Computed values

Compound	Space group	Theory	Remark	Energy relative to the Pnnm phase [meV/atom]
CdCl2	P42/mnm	PBEsol+D3(BJ)	doubtful: it includes the strain energy of another functional's geometry	10.83